First-principles data

Q: What does DFT (r2SCAN) give for MoCu in P4/mmm?
A: The cell volume per atom is 14 Å3/atom.